Mg2FeTa2O8 in C2/c
functional: r²SCAN+U
Ta–O nearest-neighbor distance: 1.83 Å
Mg–O nearest-neighbor distance: 1.98 Å
Fe–O nearest-neighbor distance: 2.04 Å

Ba6P2NS in P21/c
functional: r²SCAN+rVV10
average volume per atom: 33.2 Å^3/atom

MgZn3Ga2 in Immm
functional: DFT-r2SCAN
bulk elastic modulus: 70 GPa

Y2CrAlC in P4/mmm
functional: DFT-r2SCAN
Cr–C nearest-neighbor distance: 1.96 Å
Y–C nearest-neighbor distance: 2.49 Å
Y–Al nearest-neighbor distance: 3.17 Å